Calculated properties

Q: What does PBEsol give for TaCrS4 [P-6m2] (0.5 GPa)?
A: The density of states within about 0.2 eV of the Fermi energy is 0.436 states/eV per atom.

Q: What does PBEsol give for NbP [Fm-3m]?
A: The mass density is 6.505 g/cm3, the average nearest-neighbour interatomic distance is 2.510 angstrom, the cell parameter a is 5.020 angstrom and the minimum nearest-neighbour distance for Nb is 2.510 angstrom.
Measurements on NbP (tetragonal, I41md) find a density of 6.5 g/cm³ (298 K).

Q: What does LDA give for TiSiC2 [P3m1] (-2.4% biaxial strain parallel to (0001)) (remark: doubtful)?
A: The conduction-band effective mass is 0.35 m_e.

Q: What does PBE give for Al4P3Sb [Amm2]?
A: The calculated Eg^dir is 0.534 eV.